DFT results

Compound & Symmetry & Case & Theory & Remark & Result \\
\hline
(100)-oriented HfTiO4 surface & I-4m2 & t_film = 5.8 Å & DFT (PBEsol) & - & average distance from each atom to its closest neighbor 1.888 Å; height difference between the highest and lowest nuclei in the film 4.796 Å; shortest nearest-neighbor distance 1.741 Å \\
WGe2 & I4/mmm & neutral H at an interstitial site, in the germanium-rich limit, using a cell of 27 atoms & SevenNet-l3i5 (machine-learned potential) & - & defect formation energy 0.97 eV \\
(110)-oriented c-BP surface & - & t_film = 8.0 Å & LAK & doubtful: it includes the strain energy of another functional's geometry & surface energy γ 2.10 J m⁻² \\
YSc2N3 & P2/m & neutral N vacancy (site 2 of 4), 24-atom cell & DFT (PBE) & - & avg. 1NN radial relaxation around the defect (+ outward, − inward) 0.076 Å; max. displacement of host atoms 0.121 Å \\
(010)-oriented HfPtSi2 surface & Pmc2_1 & t_film = 6.8 Å & DFT (PBEsol) & - & density of electronic states g(E) within roughly 0.2 eV on either side of the Fermi level 0.676 states/eV per atom \\
SrAlSnH & P3m1 & - & r2SCAN meta-GGA & - & formation energy -0.55 eV atom⁻¹ \\
AgCu & - & (001)-oriented slab, ca. 9 Å thick, outermost silver exchanged for iridium & r2SCAN meta-GGA & - & calculated bandgap energy 0.00 eV \\
(10-10)-oriented 4H-Ge surface & - & 13.9 Å layer with hydrogen surface passivation & DFT (PBEsol) & - & excess energy per unit surface area vs. the bulk and free H2 molecules 0.321 J m⁻² \\
3R-NbS2 & R3m & - & rev-vdW-DF2 & - & density of electronic states g(E) within roughly 0.2 eV on either side of the Fermi level 0.941 states/eV per atom; mean Fermi velocity ⟨vF⟩ 2.241 10⁵ m/s \\
Hf3SeS5 & P31m & sheet, 2 layers & DFT-LDA & - & ionization energy 6.30 eV \\
ZrTiSi2 & Pmn21 & (100) surface, 3.7 Å film & DFT (PBEsol) & - & surface energy γ 2.13 J m⁻² \\
CsAg4Se3 & P4/mmm & Cl replacing Se (4-fold site), sublattice concentration 1/12 & DFT-LDA & - & energy of substitution -1.27 eV \\
(100)-oriented TaAs surface & I4_1md & t_film = 6.9 Å & DFT (PBEsol) & - & electron work function 4.83 eV \\
Ti3PdSi4 & Pm & - & DFT (PBEsol) & - & formation energy -0.65 eV atom⁻¹ \\
PtSiSe2TeS & Cm & freestanding sheet, 2-layer stack & MACE-MPA-0+D3(BJ) (machine-learned potential) & - & cleavage energy Ecl 0.50 J m⁻² \\
In3GaTe2Se2 & P3m1 & Pb replacing In (next to 1 In and 3 Te), sublattice concentration 1/12 & r2SCAN+D3(BJ) & - & energy of substitution 1.29 eV \\
Sb4S3Se3 & Pmc2_1 & freestanding sheet, 1L & PBE+D3(BJ) & - & cleavage energy Ecl 0.62 J m⁻² \\
Ca2InN & P2_1/m & - & DFT-LDA & - & density of electronic states g(E) within roughly 0.4 eV on either side of the Fermi level 0.277 states/eV per atom \\
(001)-oriented NaCl-type AlAs surface & - & t_film = 13.1 Å & DFT (PBEsol) & - & surface energy γ 0.54 J m⁻² \\
Nb2TiVO8 & Cm & - & r2SCAN meta-GGA & - & density of electronic states g(E) within roughly 0.4 eV on either side of the Fermi level 0.283 states/eV per atom; DOS spin polarization near EF 49.11 %; maximum local spin moment 1.385 Bohr magnetons \\
Ga2AlAsSb2 & Cm & neutral Ga vacancy (next to 1 As and 3 Sb), 36-atom supercell, elemental reference states & DFT-LDA & doubtful: it includes the strain energy of another functional's geometry & defect formation energy 2.74 eV \\
(110)-oriented HfFeSe surface & F-43m & t_film = 8.1 Å & DFT (PBEsol) & doubtful & surface energy γ 1.62 J m⁻² \\
Pt4SSe6Te & P3m1 & Bi substituting for Se (site 3 of 6), 1 in 24 & r2SCAN meta-GGA & doubtful: it includes the strain energy of another functional's geometry & energy of substitution 0.22 eV \\
cubic KBH4 & F-43m & (110) surface, 7.1 Å film & DFT-LDA & - & electron affinity 1.11 eV \\